At the r²SCAN level, SnSiC2 in P63mc (+1.5% shear strain between [1-100] and [0001]) shows a directional harmonic mean hole mass ⟨1/mh*⟩⁻¹ of 0.480 m_0, a strain energy of 0.918 meV atom⁻¹ and a shearing stress of 1.483 GPa.

According to PBE, PbSnS2 in R3m has a directional harmonic mean hole mass ⟨1/mh*⟩⁻¹ of 0.597 m_0.

According to r²SCAN, beta-tridymite SiO2 in P6_3/mmc (ε_[11-20] = -2.4%, uniaxial) (remark: doubtful) has a directional harmonic mean hole mass ⟨1/mh*⟩⁻¹ of 1.487 m_0.

At the vdW-DF-cx level, Ta3VO10 in Pm (under biaxial strain of +3.6% in the (001) plane) (remark: doubtful) shows a directional harmonic mean hole mass ⟨1/mh*⟩⁻¹ of 2.898 m_0.

At the RPBE level, Ba2LaTaO6 in C2/m (under biaxial strain of -1% in the (001) plane) (remark: doubtful) shows a directional harmonic mean hole mass ⟨1/mh*⟩⁻¹ of 1.532 m_0.

At the PBE level, Pb8S2Se3Te3 in Pmm2 (ε_[001] = +2%, uniaxial) (remark: doubtful) shows a directional harmonic mean hole mass ⟨1/mh*⟩⁻¹ of 0.347 m_0.

According to r²SCAN, ordered Sc0.5Al0.5N in Pna2_1 (under biaxial strain of -2.25% in the (100) plane) has a directional harmonic mean hole mass ⟨1/mh*⟩⁻¹ of 1.095 m_0, a strain energy of 7.628 meV atom⁻¹ and a direction-averaged in-plane stress σip (positive for tension) of -4.418 GPa.

At the rev-vdW-DF2 level, ferroelectric orthorhombic HfO2 (ε = +1.6% along [010], all other strain components zero) shows a directional harmonic mean hole mass ⟨1/mh*⟩⁻¹ of 1.755 m_0, a strain energy of 3.485 meV atom⁻¹ and a uniaxial stress σ (positive in tension) of 6.346 GPa.